cyclic C(C(CH2)(CH3))CHCHC(CH3)CHCH adsorbed on Ru(0001); optB88-vdW//rev-vdW-DF2 (remark: the same calculation in rev-vdW-DF2 missed its lab check); adsorption energy (negative values indicate binding): -3.63 eV; formation energy w.r.t. CH4(g) + H2(g): 6.22 eV
Cu(acac)2 adsorbed on Al-terminated θ-CuAl2(001) precovered with 2.7 C2H5 per nm², 1.83 nm² cell, acac: acetylacetonate; RPBE//rev-vdW-DF2 (remark: the same calculation in rev-vdW-DF2 missed its lab check on clean surfaces; the surface itself rearranges; a bond is so stretched that an adsorbate may be little more than its pieces; it may split as it lands); adsorption energy (negative values indicate binding): -1.22 eV; coverage-induced change in adsorption energy from the clean surface (positive if weaker): 0.85 eV
H2S adsorption on the bare alpha-quartz SiO2(0001) slab capped by siloxane bridges, coverage 0.70 per nm², intact; rev-vdW-DF2//r2SCAN+rVV10 (remark: not checked against measurements); E_ads (negative for stable adsorption): -0.17 eV
ZrCl4 adsorbed on a free monolayer of MoS2, with one top S in 16 missing, coverage 0.72 per nm², intact; r2SCAN+rVV10 (remark: not checked against measurements); E_ads (negative for stable adsorption): -0.53 eV
MoO2Cl2 adsorbed on the hydroxylated monoclinic HfO2 (001) surface (7.6 bridging OH/nm²), coverage 0.95 per nm², intact; rev-vdW-DF2//r2SCAN+rVV10 (remark: not checked against measurements); E_ads (negative for stable adsorption): -1.67 eV
SiH3CH2CHCH2 adsorbed on the Si-terminated NiSi2(111) surface; rev-vdW-DF2 (remark: this method missed its lab check); adsorption energy (negative values indicate binding): -1.07 eV; energy of formation from CH4(g), SiH4(g) and H2(g): 1.97 eV
HCl adsorbate on the (110) face of fluorinated rutile SnO2, 4.7 terminal F/nm² and 4.7 bridging F/nm², coverage 0.78 per nm², intact; RPBE-D3//r2SCAN+rVV10 (remark: not checked against measurements; depends on the slab's thickness); E_ads (negative for stable adsorption): -0.26 eV
Sn(NMe2)4 adsorbed on Si0.5Ge0.5(100), with OH on each dimer's Si and H on its Ge, on alternate sides of the row, coverage 0.82 per nm², intact; RPBE-D3//r2SCAN+rVV10 (remark: not checked against measurements; one random arrangement of the alloy; at best metastable, as a reacted form is lower in r2SCAN+rVV10); E_ads (negative for stable adsorption): -1.06 eV
SiH2(NMe2)2 adsorbed on fluorinated α-Al2O3(0001), with 15.3 bridging F per nm², coverage 0.73 per nm², intact; rev-vdW-DF2//r2SCAN+rVV10 (remark: not checked against measurements); E_ads (negative for stable adsorption): -0.35 eV
NH2 adsorbed on Si(100)-(2×1), with one H on each dimer atom, coverage 0.85 per nm², intact; rev-vdW-DF2//r2SCAN+rVV10 (remark: not checked against measurements; at best metastable, as a reacted form is lower in r2SCAN+rVV10; a bond of the surface opens); E_ads (negative for stable adsorption): -1.77 eV
MoF6 adsorbed on Mo(110); RPBE//rev-vdW-DF2 (remark: the same calculation in rev-vdW-DF2 missed its lab check; an adsorbed state has a lower form, perhaps behind a barrier); adsorption energy (negative values indicate binding): -1.46 eV; formation energy referenced to solid Mo and gas-phase HF and H2: -2.60 eV
AlMe2Cl adsorbed on amorphous Ta2O5 with 4.7 OH per nm², coverage 0.79 per nm², intact; RPBE-D3//r2SCAN+rVV10 (remark: not checked against measurements; one small patch, and a learned potential made the glass; counts from the monomer, though the vapour can be largely dimers; the surface is metastable, as it has a lower form); E_ads (negative for stable adsorption): -1.86 eV